Simulation summary

With rev-vdW-DF2, we obtain for cyclo[CH2CH2CH2CH2CHCH] adsorbed on Ru(10-11) (remark: this method missed its lab check on binding energies) an adsorption free energy in the harmonic approximation at 200 °C and 10 Pa of -0.47 eV, an adsorption free energy in the harmonic approximation at 300 °C and 10 Pa of -0.20 eV and an adsorption free energy in the harmonic approximation at 400 °C and 10 Pa of 0.06 eV.
Calculations on TaBr3 adsorbed on Si-terminated TaSi2(10-12) with rev-vdW-DF2 (remark: this method missed its lab check on binding energies; the surface itself rearranges) yield an adsorption free energy in the harmonic approximation at 200 °C and 10 Pa of -3.12 eV, an adsorption free energy in the harmonic approximation at 300 °C and 10 Pa of -2.82 eV and an adsorption free energy in the harmonic approximation at 400 °C and 10 Pa of -2.52 eV.
Calculations on AlI/CoAl(110) with mixed Al/Co termination with RPBE//rev-vdW-DF2 (remark: the same calculation in rev-vdW-DF2 missed its lab check on binding energies) yield an adsorption free energy in the harmonic approximation at 200 °C and 10 Pa of -1.42 eV, an adsorption free energy in the harmonic approximation at 300 °C and 10 Pa of -1.17 eV and an adsorption free energy in the harmonic approximation at 400 °C and 10 Pa of -0.92 eV.
Calculations on C<sub>2</sub>H<sub>4</sub>/W(110) with RPBE//rev-vdW-DF2 (remark: the same calculation in rev-vdW-DF2 missed its lab check on binding energies) yield an adsorption free energy in the harmonic approximation at 200 °C and 10 Pa of 0.14 eV, an adsorption free energy in the harmonic approximation at 300 °C and 10 Pa of 0.40 eV and an adsorption free energy in the harmonic approximation at 400 °C and 10 Pa of 0.65 eV.